Calculated properties

Within r2SCAN+rVV10, clean Si(111)-(2×2) adatom–rest-atom surface (1.53 nm² supercell) is found to have an energy of the highest occupied electronic state in the slab's upper half, with the vacuum level at zero of -5.07 eV and a conduction band minimum of the slab's upper half relative to vacuum of -4.35 eV. Within HSE06//r2SCAN+rVV10, β-Si3N4(10-10) with 4.5 NH2 and 4.5 NH per nm², after replacing 4.5 NH2 per nm² by F (1.32 nm² cell) is found to have an energy of the highest occupied electronic state in the slab's upper half, with the vacuum level at zero of -7.05 eV and a conduction band minimum of the slab's upper half relative to vacuum of -1.41 eV.